Compound; Space group; System; Theory; Result
Ba2SrY3Ag3In3; No. 44; -; DFT-LDA; density of electronic states g(E) within roughly 0.4 eV on either side of the Fermi level 0.751 states/eV per atom
CsInMo2O8; No. 164; +2.4% strain along the [11-20] axis, no transverse cell relaxation; GGA-PBEsol; "energy relative to the unstrained structure 2.251 meV atom⁻¹; uniaxial normal stress (compression negative) 1.788 GPa"
Rb2MnH4; No. 139; lattice fixed to that of Rb2MgH4; DFT-LDA; magnetic moment 0.57 Bohr magnetons per atom
Li4BaAs2; No. 166; -; HSE; computed electronic band gap 1.25 eV